Simulation summary

We ran PBEsol on the asymmetric (1 0 1)/(1 1 -2) GB (θ = 90°) in RhSi with the MnP structure (remark: not checked against measurements) and found that its EGB is 0.92 J m⁻².
We ran transition-state theory on ωB97M-V//r²SCAN+rVV10 on the reaction H* + H* → H2(g) (recombinative desorption) at neighbouring atoms of two dimers in one row (Si-H and Si-H) on H-covered Si(001)-2×1, with one Ge atom just under the site (2.36 nm² cell) (remark: r2SCAN+rVV10 missed its lab check on barriers) and found that its log10 of the rate constant in s⁻¹ at 400 °C is -6.7, its log10 of the rate constant in s⁻¹ at 600 °C is -1.9, its log10 of the rate constant in s⁻¹ at 800 °C is 1.2 and its log10 of the rate constant in s⁻¹ at 1000 °C is 3.2.
When a Zn atom (with a share of the trapped electrons; neighbours O at 2.02, 2.05 and 2.08 Å; nearest metal Ga at 2.53 Å; 1.82 Å from the defect) at an O vacancy (charge 0; the missing O was bonded to 1 In, 1 Ga and 2 Zn; nearest metals Ga at 1.5 Å, Zn at 1.8 Å, In at 2.3 Å, Zn at 2.6 Å and Ga at 3.4 Å) in amorphous InGaZnO4 (cooled at 270 K/ps) is calculated with LAK ΔSCF on r²SCAN geometries (remark: not checked against measurements; a learned potential made the glass; the structure isn't a minimum in HSE06; includes a lasting rearrangement of the glass), the Zn 2p core-level binding energy shift relative to the Zn average in the defect-free film is -0.25 eV.
When a dangling bond on an N atom bonded to three Ga, near SiO2/polar-GaN interfaces (1.0 Å into the GaN from interface 2, the N face, (000-1), of GaN against SiO2, total charge 0, reaction: N• + H2 → N-H + H) is calculated with HSE06 + transition-state theory with a kT/h prefactor (remark: one path at one site in one model; the reactants have a lower arrangement; not checked against measurements), the common logarithm of the forward rate coefficient in s⁻¹, with zero-point correction, at 125 °C is 9.1 and the common logarithm of the forward rate coefficient in s⁻¹, with zero-point correction, at 400 °C is 10.9.
We ran LC-ωPBE-D3(BJ)/SMD//B3LYP-D4 with no outer waters on the aqueous conversion of [Ti(H3SiO4)(OH)5]²⁻ (octahedral, singlet, ligand bound by 1 O, protonated at O ×3) to [TiO(H3SiO4)(OH)3]²⁻ (square pyramidal, singlet, ligand bound by 1 O, protonated at O ×3) (balanced by liquid water; ligand, in any protonation state: silicate) (remark: not checked against measurements) and found that its standard Gibbs energy change at 25 °C is -27.4 kJ/mol.
When dissociative ionization of gas-phase SiBr3 by electron impact to give SiBr2⁺ + Br + 2e⁻ is calculated with B2GP-PLYP-D3(BJ)//ωB97X-D3(BJ) (remark: not checked against measurements), the reaction threshold energy from thermochemistry at 0 K is 11.35 eV.
When dissociative ionization of gas-phase InClI2 by electron impact to give InClI⁺ + I + 2e⁻ is calculated with CCSD(T)//ωB97X-D3(BJ) (remark: not checked against measurements), the reaction threshold energy from thermochemistry at 0 K is 10.27 eV.
We ran r2SCAN on vacancy-mediated gold diffusion in orthorhombic Si2Ti (Fddd, no. 70) (substituting for Si, as a complex with a vacant Si site, axes ordered a < b < c) and found that its Bader charge on Au at the saddle point is -1.12 e, its magnetic moment of Au at the transition state is 0.0 μ_B, its V_rel (saddle point) is 11.3 Å^3, its minimum Au-Si distance at the transition state is 2.57 Å and its minimum Au-Ti distance at the transition state is 2.65 Å.